{"formula": "γ-WO3", "xc": "r²SCAN", "formation energy [eV per atom]": -2.31, "experiment": "formation enthalpy -200.84 kcal/mol, or -2.1773 eV/atom (298 K)"}
{"formula": "monoclinic SrGa2O4", "sg": "No. 11", "xc": "r2SCANh", "computed band gap [eV]": 4.90, "experiment": "SrGa2O4 (phase not stated): optical gap 4.7 eV (optical absorption)"}
{"formula": "hexagonal Y3Ga8C6", "sg": "No. 191", "xc": "rev-vdW-DF2", "net magnetic moment [μB per atom]": 0.00}
{"formula": "Li4Pd", "sg": "C2/m", "xc": "r²SCAN", "formation energy [eV per atom]": -0.21}
{"formula": "monoclinic Ge2As2S7", "sg": "No. 7", "xc": "HSE06", "computed band gap [eV]": 2.92}
{"formula": "tetragonal LiFe2Ga2RhO8", "sg": "No. 96", "xc": "r2SCAN+U", "bulk modulus [GPa]": 183}
{"formula": "monoclinic (ClO2)PF6", "sg": "No. 15", "case": "(10-1) surface", "xc": "r2SCAN+rVV10", "surface energy [J/m²]": 0.21}
{"formula": "Cs2SiICl3", "sg": "Pnma", "case": "window: 120 400", "xc": "r2SCAN+rVV10", "scattering efficiency of the strongest Raman line between 120 and 400 cm⁻¹ [10⁻⁹ per cm and steradian]": 512.7, "scattering efficiency of all the Raman lines between 120 and 400 cm⁻¹, longitudinal ones aside [10⁻⁹ per cm and steradian]": 1519.5, "share of the strongest Raman line between 120 and 400 cm⁻¹ in the spectrum's area [%]": 24, "highest vibration at Γ, without the longitudinal shift [cm⁻¹]": 411}